1. Tl2CdTiTe4 (I-42m): r2SCAN+rVV10 magnetic moment 0.00 μB per atom
2. CoMn$_{2}$O$_{6}$ (P4$_{2}$/mnm): r2SCAN+U magnetic moment 0.00 μB per atom
3. Pt$_{8}$AsTe$_{7}$ (R3m): r²SCAN magnetic moment 0.00 μB per atom
4. Y2Zr6N9 (P-31m): r²SCAN magnetic moment 0.00 μB per atom
5. V$_{3}$F$_{14}$ (I4/m): r2SCAN+rVV10 magnetic moment 0.00 μB per atom
6. Rb$_{6}$BaCa$_{4}$Zr$_{3}$O$_{14}$ (C2): r²SCAN magnetic moment 0.00 μB per atom
7. BaCa3Mg8N8 (C2/m): r²SCAN magnetic moment 0.00 μB per atom
8. Gd2TiO5 (Pnma): r²SCAN (remark: the magnetic order is undecided) magnetic moment 0.00 μB per atom
9. CaNi$_{3}$Al$_{2}$ (P4/nmm): r²SCAN magnetic moment 0.00 μB per atom
10. Mo$_{15}$Sn$_{2}$Bi$_{2}$ (P4/mmm): r2SCAN+rVV10 magnetic moment 0.00 μB per atom
11. V3WRe5Al (I4/mmm): LDA magnetic moment 0.00 μB per atom
12. CuAl$_{2}$PN$_{4}$ (Pmc2$_{1}$): r²SCAN magnetic moment 0.00 μB per atom
13. HfPd$_{5}$Te$_{2}$ (I4/mmm): r²SCAN magnetic moment 0.00 μB per atom
14. HgMo$_{2}$Se$_{4}$ (P$\bar{3}$m1): r²SCAN magnetic moment 0.00 μB per atom
15. Ni$_{17}$AgSn$_{4}$Se$_{4}$ (P4mm): r²SCAN (remark: the magnetic order is undecided) magnetic moment 0.04 μB per atom
16. Nd$_{3}$Mn$_{4}$Sn$_{4}$ (Immm): r²SCAN (remark: 4f moments left out) magnetic moment 0.00 μB per atom
17. Ca$_{12}$Si$_{3}$O$_{16}$(OH)$_{4}$ (P$\bar{4}$2$_{1}$c): GGA-PBEsol magnetic moment 0.00 μB per atom
18. CrHf2N4 (Pbam): r²SCAN magnetic moment 0.29 μB per atom
19. TlCu$_{3}$Ni$_{3}$Ga(P$_{2}$O$_{7}$)$_{4}$ (P1): r2SCAN+U (remark: the magnetic order is undecided) magnetic moment 0.02 μB per atom
20. CuNi14CoTh16N32 (I4/m): r²SCAN (remark: the magnetic order is undecided) magnetic moment 0.04 μB per atom
21. CsTiNb$_{2}$W$_{8}$Si$_{22}$N$_{44}$ (Pm): r²SCAN magnetic moment 0.00 μB per atom
22. Sc4Zr2Nb4GeC8 (P2/m): r²SCAN magnetic moment 0.00 μB per atom
23. CsRbTlAlO$_{4}$ (I$\bar{4}$): r²SCAN magnetic moment 0.00 μB per atom
24. Sr$_{2}$Nb$_{6}$OF$_{16}$ (I4/m): r²SCAN magnetic moment 0.00 μB per atom
25. Ca2MgIn2As2Te2 (P63/mmc): r2SCAN+rVV10 magnetic moment 0.00 μB per atom
26. InMoO$_{4}$(OH) (P$\bar{1}$): HSE06+D3 magnetic moment 0.00 μB per atom
27. Na2LaNiGa2Al19O35 (P-1): r²SCAN magnetic moment 0.00 μB per atom
28. CsLiBa$_{2}$La$_{4}$NF$_{15}$ (Cmmm): r2SCAN+rVV10 magnetic moment 0.00 μB per atom
29. Ba$_{5}$Mo$_{3}$S$_{11}$ (Aem2): r2SCAN+rVV10 magnetic moment 0.00 μB per atom
30. KBa$_{3}$Sr$_{2}$Mn$_{6}$O$_{18}$ (P6$_{3}$/mcm): r²SCAN magnetic moment 0.00 μB per atom
31. MgAu3 (I4/mmm): r²SCAN magnetic moment 0.00 μB per atom
32. Sr$_{2}$Cu$_{3}$TaO$_{6}$ (P6$_{3}$/mcm): r²SCAN magnetic moment 0.00 μB per atom